Simulation summary

| Compound | Space group | System | Functional | Formation energy [eV] |
|---|---|---|---|---|
| NiCu2In | P4/mmm | neutral Ni-on-Cu antisite, 32-atom cell, from the pure elements | r2SCAN meta-GGA | -0.11 |